First-principles data

When the reaction of [In(H2O)6]³⁺ with H2PO2⁻ in water to give [In(H2PO2)(H2O)5]²⁺ and H2O (ligand, in any protonation state: hypophosphite) is calculated with ωB97M-V/C-PCM//B3LYP-D4 with no outer waters (remark: the same calculation in ωB97M-V/SMD missed its lab check), the log10 of the association constant at 25 °C is 19.4. We ran ωB97M-V/SMD//B3LYP-D4 with no outer waters on the aqueous equilibrium [Mn(H2O)6]²⁺ + C3H4N2 ⇌ [Mn(C3H4N2)(H2O)5]²⁺ + H2O (ligand, in any protonation state: pyrazole) (remark: this method missed its lab check; the method's mean absolute error on like measurements is 8.1 log units) and found that its log10 of the association constant at 25 °C is 1.3 and its ΔrG° at 25 °C is -7.4 kJ mol⁻¹. We ran ωB97M-V/SMD//B3LYP-D4 with no outer waters on ligand substitution in aqueous medium according to [Zn(H2PO4)(H2O)5]⁺ + H2PO4⁻ → [Zn(H2PO4)2(H2O)3] + 2 H2O (ligand, in any protonation state: phosphate) (remark: this method missed its lab check; the method's mean absolute error on like measurements is 8.1 log units) and found that its log10 of the association constant at 25 °C is 5.3 and its ΔrG° at 25 °C is -30.5 kJ mol⁻¹. When [Co(H2PO4)(H2O)5]⁺(aq) + H2PO4⁻(aq) ⇌ [Co(H2PO4)2(H2O)4](aq) + H2O (ligand, in any protonation state: phosphate) is calculated with r2SCAN-D4/SMD//B3LYP-D4 with 12 explicit outer waters (remark: the same calculation in ωB97M-V/SMD missed its lab check; the method's mean absolute error on like measurements is 1.9 log units), the log10 of the association constant at 25 °C is 0.9. We ran ωB97M-V/SMD//B3LYP-D4 with 12 explicit outer waters plus a DLPNO-CCSD(T) correction found without them on the formation of [SnF(H2O)3]⁺ from [Sn(H2O)5]²⁺ and F⁻ in aqueous solution with release of 2 H2O (remark: the same calculation in ωB97M-V/SMD missed its lab check; the method's mean absolute error on like measurements is 2.3 log units) and found that its log10 of the association constant at 25 °C is 7.3. We ran r2SCAN-D4/SMD//B3LYP-D4 with no outer waters on [Co(H2O)6]²⁺(aq) + C3H3NS(aq) ⇌ [Co(C3H3NS)(H2O)5]²⁺(aq) + H2O (ligand, in any protonation state: thiazole) (remark: the same calculation in ωB97M-V/SMD missed its lab check; the method's mean absolute error on like measurements is 8.8 log units) and found that its log10 of the association constant at 25 °C is 1.1. We ran ωB97M-V/SMD//B3LYP-D4 with no outer waters on the substitution equilibrium [Rh(H2O)6]³⁺ + Cl⁻ ⇄ [RhCl(H2O)5]²⁺ + H2O in aqueous medium (remark: this method missed its lab check; the method's mean absolute error on like measurements is 8.1 log units) and found that its log10 of the association constant at 25 °C is 16.3 and its ΔrG° at 25 °C is -92.8 kJ mol⁻¹. When [SnCl(H2O)3]⁺(aq) + Cl⁻(aq) ⇌ [SnCl2(H2O)2](aq) + H2O is calculated with ωB97M-V/C-PCM//B3LYP-D4 with no outer waters (remark: the same calculation in ωB97M-V/SMD missed its lab check), the log10 of the association constant at 25 °C is 9.6. When [Ru(HO2)2(H2O)4]⁺(aq) + HO2⁻(aq) ⇌ [Ru(HO2)3(H2O)3](aq) + H2O (ligand, in any protonation state: peroxide) is calculated with ωB97M-V/C-PCM//B3LYP-D4 with no outer waters (remark: the same calculation in ωB97M-V/SMD missed its lab check), the log10 of the association constant at 25 °C is 21.6. When [Fe(H2O)6]³⁺(aq) + C3H10N2(aq) ⇌ [Fe(C3H11N2)(OH)(H2O)4]³⁺(aq) + H2O (ligand, in any protonation state: 1,3-diaminopropane) is calculated with PBE0-D3(BJ)/SMD//B3LYP-D4 with no outer waters (remark: the same calculation in ωB97M-V/SMD missed its lab check; the method's mean absolute error on like measurements is 8.8 log units), the log10 of the association constant at 25 °C is 21.0. When [Fe(H2O)6]²⁺(aq) + NH2OH(aq) ⇌ [Fe(NH2OH)(H2O)5]²⁺(aq) + H2O (ligand, in any protonation state: hydroxylamine) is calculated with ωB97M-V/SMD//B3LYP-D4 with no outer waters (remark: this method missed its lab check; the method's mean absolute error on like measurements is 8.1 log units), the log10 of the association constant at 25 °C is 1.1 and the ΔrG° at 25 °C is -6.4 kJ mol⁻¹. When aqueous complex formation ([Pt(H2O)4]^2+ + C3H2O4^2- = [Pt(C3H2O4)(H2O)2] + 2 H2O) (ligand, in any protonation state: malonate) is calculated with ωB97M-V/C-PCM//B3LYP-D4 with no outer waters (remark: the same calculation in ωB97M-V/SMD missed its lab check; a structure keeps a stray imaginary mode), the log10 of the association constant at 25 °C is 38.5. When the reaction of [Co(H2O)6]³⁺ with NO3⁻ in water to give [Co(NO3)(H2O)5]²⁺ and H2O (ligand, in any protonation state: nitrate) is calculated with r2SCAN-D4/SMD//B3LYP-D4 with 12 explicit outer waters (remark: the same calculation in ωB97M-V/SMD missed its lab check; the method's mean absolute error on like measurements is 1.9 log units), the log10 of the association constant at 25 °C is 3.3. When the binding of the C2H4NO2⁻ anion to [Pb(H2O)6]²⁺ yielding [Pb(C2H4NO2)(H2O)3]⁺ + 3 H2O in water (ligand, in any protonation state: glycinate) is calculated with ωB97M-V/C-PCM//B3LYP-D4 with no outer waters (remark: the same calculation in ωB97M-V/SMD missed its lab check), the log10 of the association constant at 25 °C is 17.6. We ran ωB97M-V/SMD//B3LYP-D4 with 12 explicit outer waters on [Cu(H2PO4)(H2O)4]⁺(aq) + H2PO4⁻(aq) ⇌ [Cu(H2PO4)2(H2O)3](aq) + H2O (ligand, in any protonation state: phosphate) (remark: this method missed its lab check; the method's mean absolute error on like measurements is 1.8 log units) and found that its log10 of the association constant at 25 °C is 2.9 and its ΔrG° at 25 °C is -16.5 kJ mol⁻¹. When the aqueous equilibrium [Mn(H2O)6]²⁺ + C2H2N3⁻ ⇌ [Mn(C2H2N3)(H2O)5]⁺ + H2O (ligand, in any protonation state: 1,2,4-triazole) is calculated with LC-ωPBE-D3(BJ)/SMD//B3LYP-D4 with no outer waters (remark: the same calculation in ωB97M-V/SMD missed its lab check; the method's mean absolute error on like measurements is 8.8 log units), the log10 of the association constant at 25 °C is 9.0.